{"formula": "tetragonal Nb4Cu3 intermetallic", "sg": "I4/mmm", "xc": "SOGGA", "average volume per atom [Å³ per atom]": 14.9}
{"formula": "rhombohedral In6Se3S2", "sg": "R-3m", "xc": "BEEF-vdW", "remark": "doubtful: it includes the strain energy of another functional's geometry", "ΔEf [eV/atom]": -0.43}
{"formula": "trigonal Sr2CoZnO2Se2", "sg": "P3m1", "xc": "mBEEF", "average volume per atom [Å³ per atom]": 20.9}
{"formula": "orthorhombic CaVO3", "sg": "Pnma", "xc": "r²SCAN+rVV10", "density of states within about 0.4 eV of the Fermi energy [states/eV per atom]": 0.394}
{"formula": "trigonal Co3Ru4Cu5 intermetallic", "sg": "P3m1", "xc": "r²SCAN+rVV10", "density of states within about 0.4 eV of the Fermi energy [states/eV per atom]": 0.719, "spin polarisation near the Fermi level [%]": -21.24, "largest atomic spin magnetic moment [μB]": 1.969}
{"formula": "BaSrLaRuO6", "sg": "F-43m", "xc": "hybrid DFT (HSE06)", "remark": "not the ground state", "calculated bandgap energy [eV]": 2.16}
{"formula": "hexagonal Hf2ReCo3 intermetallic", "sg": "P63/mmc", "xc": "DFT (r2SCAN)", "calculated bandgap energy [eV]": 0.00}
{"formula": "FePtB2", "sg": "Amm2", "xc": "r²SCAN+rVV10", "density of states within about 0.2 eV of the Fermi energy [states/eV per atom]": 0.294, "average Fermi velocity [10⁵ m/s]": 4.303, "spin polarisation near the Fermi level [%]": -16.72, "largest atomic spin magnetic moment [μB]": 1.749}
{"formula": "Ba3SiS", "sg": "Imma", "xc": "MACE-MPA-0+D3(BJ) (machine-learned potential)", "remark": "without LO-TO splitting", "highest Γ-point phonon frequency [cm^-1]": 243}
{"formula": "rhombohedral Sr3Sb2O8", "sg": "R-3m", "case": "-1% biaxial strain in the (0001) plane", "xc": "DFT-PBEsol", "remark": "doubtful", "hole conductivity effective mass (directional harmonic mean) [m_e]": 2.131}
{"formula": "Zr2Mn", "sg": "I4/mmm", "xc": "hybrid DFT (HSE06)", "density of states within about 0.2 eV of the Fermi energy [states/eV per atom]": 0.841, "average Fermi velocity [10⁵ m/s]": 3.926}
{"formula": "monoclinic InNbS3 (indium niobium sulfide)", "sg": "P21/m", "case": "on the lattice of AuNbS3", "xc": "HSE06+D3(BJ)", "calculated bandgap energy [eV]": 0.00}